{"formula": "FePt3", "sg": "P4/mmm", "case": "Hf substituting for Fe, 1 in 8", "xc": "PBEsol+DMFT", "largest lasting moment of a d shell in the paramagnet [μB]": 2.943, "largest instantaneous moment of a d shell [μB]": 3.077}
{"formula": "(110)-oriented Fe5GaTi4 surface", "sg": "P4/mmm", "case": "d_slab = 4.1 Å", "xc": "PBEsol+DMFT", "largest lasting moment of a d shell in the paramagnet [μB]": 1.076, "largest instantaneous moment of a d shell [μB]": 2.046, "mass enhancement of the quasiparticles": 1.927}
{"formula": "ScCr2Te4", "sg": "C2/m", "case": "(001) surface, 12.2 Å film", "xc": "PBEsol+DMFT", "largest lasting moment of a d shell in the paramagnet [μB]": 4.242, "largest instantaneous moment of a d shell [μB]": 4.339}
{"formula": "iron diboride", "case": "thin (10-10)-oriented layer, thickness ≈ 10 Å", "xc": "PBEsol+DMFT", "largest lasting moment of a d shell in the paramagnet [μB]": 0.743, "largest instantaneous moment of a d shell [μB]": 1.823, "mass enhancement of the quasiparticles": 1.684}
{"formula": "Ni2SnY2", "case": "thin (100)-oriented layer, around 7 Å in thickness, indices relative to the ordered structure's axes, outermost Ni exchanged for Pt", "xc": "PBEsol+DMFT", "largest lasting moment of a d shell in the paramagnet [μB]": 0.042, "largest instantaneous moment of a d shell [μB]": 0.998, "mass enhancement of the quasiparticles": 1.062}
{"formula": "inverse Heusler CoFe2Ge", "case": "Cu(Fe) (next to 4 Fe and 4 Ge), dopant: Cu, 12.5%", "xc": "PBEsol+DMFT", "largest lasting moment of a d shell in the paramagnet [μB]": 2.474, "largest instantaneous moment of a d shell [μB]": 2.688}
{"formula": "potassium niobate", "sg": "Pm", "case": "La(K), substituted fraction x = 1/6", "xc": "PBEsol+DMFT", "largest lasting moment of a d shell in the paramagnet [μB]": 0.105, "largest instantaneous moment of a d shell [μB]": 1.394}
{"formula": "(001)-oriented GeMoZr surface", "sg": "Pnma", "case": "d_slab = 4.1 Å", "xc": "PBEsol+DMFT", "largest lasting moment of a d shell in the paramagnet [μB]": 0.195, "largest instantaneous moment of a d shell [μB]": 1.819, "mass enhancement of the quasiparticles": 1.092}